First-principles data

[DFT-HSE06] diamond cubic Si [Fd-3m], interstitial manganese, charge +1, spin 2, about C3v symmetry, nucleus: Mn with 10 Si at 2.40 to 2.78 Å, part of the defect and with the most spin (remark: not checked against measurements): manganese-55 quadrupolar coupling constant = -46.3 MHz, EFG asymmetry parameter η = 0.00
[r2SCAN on HSE06 geometries] m-HfO2, manganese dopant on a hafnium site, charge 0, spin 3/2, about C1 symmetry, nucleus: Mn with 6 O at 1.84 to 2.16 Å, part of the defect and with the most spin (remark: not checked against measurements; the sign means little, as η is near 1): manganese-55 quadrupolar coupling constant = 15.0 MHz